Computed values

Compound, Symmetry, Case, Method, Remark, Result
CaPtAl2, R3m, "(11-20) surface, 8.6 Å film", HSE, -, electronic DOS in a window of about ±0.2 eV centered on the Fermi energy 0.380 states/eV per atom
La3Mg4(101), I4/mmm, 10.3-Å-thick slab, r²SCAN, -, electronic DOS in a window of about ±0.2 eV centered on the Fermi energy 1.028 states/eV per atom
YNbSi, P4/nmm, "(100) surface, 7.9 Å film", SOGGA, -, electronic DOS in a window of about ±0.2 eV centered on the Fermi energy 0.962 states/eV per atom
CoFe2Mn2(11-20), R3m, 3.6-Å-thick slab, r²SCAN, -, electronic DOS in a window of about ±0.2 eV centered on the Fermi energy 0.642 states/eV per atom; spin polarization near the Fermi level -46.43 %; maximum local spin moment 4.167 Bohr magnetons
NiPt2Fe3(110), P4/mmm, 3.7-Å-thick slab, GGA-PBEsol, -, electronic DOS in a window of about ±0.2 eV centered on the Fermi energy 1.030 states/eV per atom; maximum local spin moment 3.094 Bohr magnetons
MgCoGe, P4/nmm, "(100) surface, 13.4 Å film", HISS, -, electronic DOS in a window of about ±0.2 eV centered on the Fermi energy 0.401 states/eV per atom
ordered Zr0.5Ti0.5B2(11-20), P6/mmm, 9.3-Å-thick slab, GGA-PBEsol, -, electronic DOS in a window of about ±0.2 eV centered on the Fermi energy 0.481 states/eV per atom
Rh2Sn, Pnma, "(110) surface, 6.7 Å film", r²SCAN, -, electronic DOS in a window of about ±0.2 eV centered on the Fermi energy 0.886 states/eV per atom
Ni2Zr3Si4(110), C2/m, 10.8-Å-thick slab, HSE, -, electronic DOS in a window of about ±0.2 eV centered on the Fermi energy 0.249 states/eV per atom
Ru4Co, R-3m, "(0001) surface, 10.6 Å film", GGA-PBEsol, -, electronic DOS in a window of about ±0.2 eV centered on the Fermi energy 1.426 states/eV per atom; spin polarization near the Fermi level 1.06 %
Pd3Sc2Y(101), P4/mmm, 9.4-Å-thick slab, r²SCAN, -, electronic DOS in a window of about ±0.2 eV centered on the Fermi energy 0.624 states/eV per atom
Ti2V3C4, C2/m, "(001) surface, 12.7 Å film", r²SCAN, -, electronic DOS in a window of about ±0.2 eV centered on the Fermi energy 0.570 states/eV per atom
MoTi3Si4(010), Cmc21, 9.9-Å-thick slab, HISS+SOC, -, electronic DOS in a window of about ±0.2 eV centered on the Fermi energy 0.456 states/eV per atom
MoAs, P-6m2, -, GGA-PBEsol, -, electronic DOS in a window of about ±0.2 eV centered on the Fermi energy 0.450 states/eV per atom; mean Fermi speed 5.519 10⁵ m/s
TaZrHf2S8, C2/m, "2D form, 2-layer stack", HISS+SOC, -, electronic DOS in a window of about ±0.2 eV centered on the Fermi energy 0.347 states/eV per atom
hexagonal SnNi3(10-10), -, 4.5-Å-thick slab, r²SCAN+rVV10, -, electronic DOS in a window of about ±0.2 eV centered on the Fermi energy 1.636 states/eV per atom
Cu2Ba3O5(010), Immm, 8.1-Å-thick slab, GGA-PBEsol, -, electronic DOS in a window of about ±0.2 eV centered on the Fermi energy 0.706 states/eV per atom
Ni3V(100), Pmmn, 4.0-Å-thick slab, DFT-LDA, -, electronic DOS in a window of about ±0.2 eV centered on the Fermi energy 1.208 states/eV per atom
Al4Cu5, I4/mmm, -, BEEF-vdW, -, electronic DOS in a window of about ±0.2 eV centered on the Fermi energy 0.316 states/eV per atom
AlCu3(10-10), P63/mmc, 8.9-Å-thick slab, GGA-PBEsol, -, electronic DOS in a window of about ±0.2 eV centered on the Fermi energy 0.308 states/eV per atom
La5Mg4Ca, P4/mmm, -, HSE, -, electronic DOS in a window of about ±0.2 eV centered on the Fermi energy 0.869 states/eV per atom
Li2HgHF6, C2/m, "(100) surface, 5.6 Å film", GGA-PBEsol, -, electronic DOS in a window of about ±0.2 eV centered on the Fermi energy 0.393 states/eV per atom
Cr2Ti2CN3(11-20), R-3m, 7.4-Å-thick slab, GGA-PBEsol, doubtful, electronic DOS in a window of about ±0.2 eV centered on the Fermi energy 0.557 states/eV per atom; spin polarization near the Fermi level 9.16 %; maximum local spin moment 1.293 Bohr magnetons
ordered Ta3W0.5Mo0.5, I4/mmm, -, GGA-PBEsol, -, electronic DOS in a window of about ±0.2 eV centered on the Fermi energy 1.069 states/eV per atom; G_Hill 56.47 GPa; VRH Young's modulus 156.4 GPa; elastic constant C11 311.6 GPa; elastic constant C12 201.3 GPa; elastic constant C13 173.6 GPa
CuTi6Te2(10-10), P-62m, 6.1-Å-thick slab, HSE, -, electronic DOS in a window of about ±0.2 eV centered on the Fermi energy 0.830 states/eV per atom
Ti2Si, P-62m, -, HSE, -, electronic DOS in a window of about ±0.2 eV centered on the Fermi energy 0.387 states/eV per atom
Cu3Ni(11-20), P-6m2, 3.7-Å-thick slab, r²SCAN, -, electronic DOS in a window of about ±0.2 eV centered on the Fermi energy 0.491 states/eV per atom; spin polarization near the Fermi level -35.71 %; maximum local spin moment 0.754 Bohr magnetons
ZnAg2Sr(11-20), R3m, 6.8-Å-thick slab, r²SCAN, "doubtful: the cells may differ in a second way, such as a distortion that only some of them made, so their differences needn't come from the stated change", electronic DOS in a window of about ±0.2 eV centered on the Fermi energy 0.487 states/eV per atom
NiLaSiN(100), P4/nmm, 9.5-Å-thick slab, optB86b-vdW, -, electronic DOS in a window of about ±0.2 eV centered on the Fermi energy 0.533 states/eV per atom
PdCu2Sn4, R-3m, "(10-11) surface, 11.0 Å film", rMS-RPBEl, -, electronic DOS in a window of about ±0.2 eV centered on the Fermi energy 0.404 states/eV per atom
NbTaC(11-20), P3m1, 7.8-Å-thick slab, HSE, -, electronic DOS in a window of about ±0.2 eV centered on the Fermi energy 0.358 states/eV per atom
Ti3Hf3GeSi2, P-62m, -, vdW-DF2, -, electronic DOS in a window of about ±0.2 eV centered on the Fermi energy 0.595 states/eV per atom